r²SCAN with the RPA's correction predicts that the neutral Ge vacancy in hexagonal Ti2GeN (P63/mmc, no. 194) has a RPA-corrected germanium vacancy formation energy of 1.64 eV.